Calculated properties

| formula | case | theory | remark | isotropic Al-27 hyperfine coupling constant of the atom with the largest spin density, charge state +2 [MHz] |
|---|---|---|---|---|
| H-decorated O vacancy near the interface of amorphous Al2O3 on amorphous SiO2 | depth in a-Al2O3 = 1.2 Å, relative to interface 1 | HSE06 | one site in one model; the passivant doesn't stay bonded at the defect; its depth differs with its charge; this method missed its lab check | 401.2 |